Computed values

When K1 S2 Y1 in No. 166 is calculated with WC, the second-order elastic constant C33 is 76.96 GPa, the second-order elastic constant C44 is 28.65 GPa, the VRH Poisson's ratio is 0.233, the aggregate compressional wave velocity VP is 5.253 km/s, the polycrystalline transverse sound velocity is 3.099 km/s and the Debye temperature from elastic constants is 348.8 K.